DFT-PBEsol run on Li2GdAu4 (No. 139) finished: formation energy = -0.64 eV/atom
DFT-PBE run on NaTl2YF6 (Fm-3m) finished: net magnetic moment = 0.00 μB/atom
DFT-r2SCAN run on Pd2Sn3Sb (R3m) finished: formation energy = -0.30 eV/atom
r2SCAN+rVV10 run on NaTlSe2 (No. 140) finished: volume = 25.6 Å³/atom
DFT-r2SCAN run on Cs3LaBi2 (Ibam) finished: volume = 56.9 Å³/atom
DFT-r2SCAN run on LiMo3AsS5 (No. 8) finished: density = 4.41 g/cm³, energy above competing phases = 21 meV/atom, cohesive energy = 4.53 eV/atom
r2SCAN+U run on LiSrCoO3 (No. 123) finished: density = 4.67 g/cm³, states at Fermi level = 0.073 per eV per atom
DFT-r2SCAN run on Ta2NiP (No. 31) finished: net magnetic moment = 0.00 μB/atom